Simulation summary

## Ge(100)(2×1) with two H atoms per dimer (one on each Ge), etch step (*Ge)2(*GeH)Ge• + CH2F2(g) → (*Ge)2(*GeH)GeF + CH2F(g) (the dangling bond taking F from CH2F2), 1.28 nm² cell
r2SCAN+rVV10 results
product Ge-F bond length (new bond): 1.77 Å